Task: estimate the GGA-PBEsol result for the (110) surface plane of orthorhombic Ga₄IrFeY₂ [Amm2] (8.9 Å thick film) (remark: not the ground state).
Answer: specific surface energy 1.80 J/m^2

Task: estimate the HSE result for the point defect Zr_{Sc} in hexagonal ScSH [P6̄m2] (substitution level 1/8).
Answer: theoretical largest gap near EF 1.635 eV and theoretical HOMO-LUMO energy gap ΔEHL 0.000 eV

Q: What does GGA-PBEsol give for the point defect Cd_{Sn} in tetragonal SnSc₂Mg [P4/mmm] (substitution level 1/8)?
A: The density of states within about 0.4 eV of the Fermi energy is 0.945 states/eV per atom.

Task: estimate the HSE result for the neutral point defect Y_{Sn} (9-fold site) in tetragonal Sn₃Y₄La₂O₂ [I4/mmm] (33-atom simulation cell).
Answer: density of states within about 0.4 eV of the Fermi energy 0.426 states/eV per atom

Q: What does r²SCAN+rVV10 give for orthorhombic CuPt₃Mn [Cmcm] (remark: not the ground state)?
A: The magnetic moment is 0.89 Bohr magnetons per atom.

Task: estimate the GGA-PBEsol result for a film with its surfaces parallel to the (101̄0) planes of ReBe₂ (thickness ≈ 11 Å, Zn substituted for the outermost Be).
Answer: average nearest-neighbor distance 2.271 Å, distance between the outermost atomic planes 11.08 Å and distance from a substituted site to the nearest host atom in the film 2.484 Å

Q: What does rev-vdW-DF2 give for epsilon-dititanium nitride [P4₂/mnm]?
A: The density of states within about 0.4 eV of the Fermi energy is 0.518 states/eV per atom.

Task: estimate the r²SCAN+rVV10 result for the (100) surface plane of tetragonal TaHfVC₃ [I4mm] (9.4 Å thick film).
Answer: density of states within about 0.2 eV of the Fermi energy 0.351 states/eV per atom

Task: estimate the r²SCAN result for the (101̄0) surface plane of trigonal RhRu [P3̄m1] (9.3 Å thick film).
Answer: average nearest-neighbor distance 2.596 Å, slab thickness between the outermost nuclei 7.595 Å and shortest interatomic distance 2.559 Å

Q: What does GGA-PBEsol give for monoclinic SnGeSi₄N₈ [Pm]?
A: The static k value is 9.8.

Task: estimate the r²SCAN result for the point defect Sn_{Mg} in hexagonal Zr₄Mg₃ [P6₃/m] (substitution level 1/12).
Answer: energy of substitution -1.15 eV

Task: estimate the HSE result for Cs substituting for K in KBS2 [R-3c] (1 in 6).
Answer: energy of substitution 0.01 eV

Q: What does GGA-PBEsol give for monoclinic Ga₃Ag₈ [C2/m]?
A: The mean atomic volume is 16.4 Å^3/atom.

Task: estimate the GGA-PBEsol result for hexagonal Ga₂Cu₃Sc [P6₃/mmc].
Answer: lowest zone-center optical phonon frequency (negative if imaginary) 60.49 cm^-1

Q: What does LDA give for the point defect Bi_{V} (site 2 of 2) in monoclinic V₂Mo₂S₃Se₅ [Pm] (substitution level 1/4)?
A: The density of states within about 0.4 eV of the Fermi energy is 0.534 states/eV per atom, the spin polarisation of the electronic states near the Fermi level is 2.27 % and the maximum local spin moment is 0.434 μ_B.

Q: What does HSE give for a neutral Mo-on-Nb antisite in NbWMo6 [P4/mmm] (32-atom cell, from the pure elements) (remark: doubtful: it includes the strain energy of another functional's geometry)?
A: The formation enthalpy is 0.49 eV.

Task: estimate the r²SCAN+SOC result for the (110) surface of Ca5Zn4Ge [P4/mmm] (5.1 Å film).
Answer: density of states within about 0.2 eV of the Fermi energy 0.539 states/eV per atom

Task: estimate the r²SCAN+SOC result for the (112̄0) surface plane of rhombohedral PtBa₂ [R3̄m] (13.5 Å thick film).
Answer: work function Φ 2.26 eV

Q: What does SevenNet-l3i5 (machine-learned potential) give for orthorhombic HgAg₂Pd₄ [Immm]?
A: The Hill-averaged shear modulus GH is 35.06 GPa, the Young's modulus (Voigt–Reuss–Hill average) is 96.32 GPa, the highest Gamma-point phonon wavenumber of the calculated cell is 171.3 cm^-1, the Pd₄Ag₃–Pd₄Hg₃ mixing energy (Immm endmembers as reference) is -7.374 meV per atom, the Voigt-Reuss-Hill Poisson ratio ν_VRH is 0.374 and the longitudinal wave velocity of the polycrystalline aggregate is 3.840 km/s.

Task: estimate the GGA-PBEsol result for the (112̄0) surface plane of hexagonal sodium diselenide (NaSe) [P6₃/mmc] (9.3 Å thick film).
Answer: theoretical electronic band gap 0.79 eV

Q: What does r²SCAN give for the (010) surface of CdZnSeTe [Cc] (4.3 Å film)?
A: The ionization potential (IP) is 5.86 eV.

Task: estimate the LDA result for Sc2IrPt3 [R-3m].
Answer: enthalpy of formation -0.89 eV atom⁻¹

Q: What does HSE give for the neutral point defect V_{Pb} in hexagonal PbKP [P6₃mc] (24-atom simulation cell)?
A: The theoretical largest gap near EF is 0.840 eV and the theoretical HOMO-LUMO energy gap ΔEHL is 0.000 eV.

Q: What does r²SCAN+rVV10 give for the (110) surface plane of tetragonal InMnTi₂ [P4/mmm] (4.3 Å thick film)?
A: The work function Φ is 4.48 eV.